Calculated properties

Task: estimate the r²SCAN ΔSCF on r²SCAN+rVV10 geometries result for an O atom (in C2H6InO3; bonded to H and O; accepting 2 H bonds from O, donating an H bond to O) of the adsorbed product of the step O-InMe2* + O3 → O-InMe(CH2-OOOH)* (earlier: InMe3 binds at O-H and loses Me as CH4) on hydroxylated α-cristobalite SiO2(101) (single silanols, 4.9 OH/nm²) (coverage 0.61 per nm²) (remark: its lab check passed, but had no case like this; the product may have lower forms).
Answer: O 1s core ionization energy (relative to the vacuum level of the surface with no adsorbate, calibrated using one experimental peak) 538.78 eV, O 1s CLS relative to the substrate component 0.81 eV, initial-state term of ΔEB(O 1s) relative to the substrate line 1.41 eV and core-hole screening contribution to the O 1s BE shift relative to the substrate signal -0.60 eV

Task: estimate the PBEsol ΔSCF on r²SCAN+rVV10 geometries result for a surface O atom (bonded to Al, and to Mo of the adsorbate; 0.9 Å above the adsorbate-free surface's top heavy atom) beside intact adsorbed MoOCl4 on clean α-Al2O3(0001) slab (coverage 0.73 per nm²) (remark: its lab check passed, but had no case like this; partly dissociated, with a bond stretched by over 18%; a bond of the surface opens; less sure, as electrons probably drifted into a level that the hole pulls down).
Answer: O 1s core ionization energy (relative to the vacuum level of the surface with no adsorbate, calibrated using one experimental peak) 536.84 eV and O 1s CLS relative to the substrate component 1.38 eV